Computed values

With DFT-r2SCAN, we obtain for SrCu2Sb2 in P4/nmm (r2SCAN structure) a ballistic conductance per area (across the (001) plane) of 0.187 ×10¹⁵ S/m², a ballistic conductance per area (across the (100) plane) of 0.486 ×10¹⁵ S/m², a ballistic conductance per area (across the (110) plane) of 0.425 ×10¹⁵ S/m², a ballistic conductance per area (across the (101) plane) of 0.457 ×10¹⁵ S/m² and a ballistic conductance per area (across the (111) plane) of 0.415 ×10¹⁵ S/m².
With ωB97M-V//r²SCAN+rVV10, we obtain for N2H4 adsorbed on Si(111), with one CH3 on each top Si atom (coverage 0.87 per nm², intact) (remark: not checked against measurements) an adsorption energy (negative if bound) of -0.22 eV.